Calculated properties

## FePO4 (Cmcm), -1% biaxial strain in the (001) plane
PET-OMat-S (machine-learned potential) results
energy relative to the unstrained structure: 1.865 meV/atom
average in-plane stress (σ_xx + σ_yy)/2 (tensile > 0): -2.684 GPa

## GeSnS2Se2, free-standing 2D crystal, -2.4% equibiaxial in-plane strain
PBEsol results
energy relative to the unstrained structure: 14.56 meV/atom
mean in-plane stress (σ_xx + σ_yy)/2 (negative in compression): -2.638 N/m